Computed values

r²SCAN+U gives Cs3Fe5O10 (P1) a mass density of 3.84 g/cc and an energy relative to competing phases of 136 meV atom⁻¹.
r²SCAN+rVV10 gives Ba2Sn (Pnma) a magnetic moment per atom of 0.0 μB per atom.